At the r²SCAN+rVV10 level, the band of the C-C stretch of CH3 bonded to C (mixed with the rock of CH3 bonded to C; N-C stretch of CH3 bonded to N; the higher in wavenumber of 2 such; one mode per cell) at the reacting site after the step (O)2Hf(NEtMe)2* + H2O → (O)2Hf(NEtMe)(OH)* + HNEtMe (earlier: Hf(NEtMe)4 binds at O-H and loses NEtMe as HNEtMe, then the grafted group loses NEtMe as HNEtMe to another O-H) on a-SiO₂ (4.1 OH/nm²) (cell area 1.5 nm²) (remark: one small patch, and a learned potential made the glass; the product may have lower forms) shows a d_avg of the bonds involved in the stretching mode of 1.524 Å, a bond-projected interatomic force constant in Cartesian coordinates of 17.8 eV/Å² and a contribution of the assigned motion to the band of 21 %.
At the r²SCAN+rVV10 level, the band of the Ga-O stretch of O bonded to Ga and Si (one mode per cell) at the reacting site after the step O-Si(SiCl3)Cl2* + H2O → O-Si(SiCl3)Cl(OH)* + HCl (earlier: Si2Cl6 binds at O-H and loses Cl as HCl; SiCl3 = trichlorosilyl) on amorphous InGaZnO4 with 6.9 OH per nm² (1.2 nm² cell) (remark: one small patch, and a learned potential made the glass; the product may have lower forms) shows a d_avg of the bonds involved in the stretching mode of 1.802 Å, a bond-projected interatomic force constant in Cartesian coordinates of 16.6 eV/Å² and a contribution of the assigned motion to the band of 49 %.
According to rev-vdW-DF2, the band of the symmetric C-H stretch of CH3 bonded to Si (the higher in wavenumber of 2 such; 2 modes per cell) at the reacting site after the step SiMe3Cl → SiMe3* + Cl* on adsorbate-free (1̄11) face of monoclinic-phase HfO₂ (cell area 1.3 nm²) (remark: the product may have lower forms) has a d_avg of the bonds involved in the stretching mode of 1.103 Å.
At the rev-vdW-DF2 level, the band of the antisymmetric C-H stretch of CH2 bonded to C and three Ru (one mode per cell) at the reacting site before the step ZnEt* → Zn* + Et* (earlier: ZnEt2 dissociates at its bond to Et) on adsorbate-free Ru(0001) (cell area 1.0 nm²) shows a d_avg of the bonds involved in the stretching mode of 1.164 Å.